Simulation summary

1. SrCa$_4$Au$_2$ in P2$_1$/m, (001) surface plane, 8.1 Å slab: GGA-PBEsol E$_{surf}$ 0.56 J/m²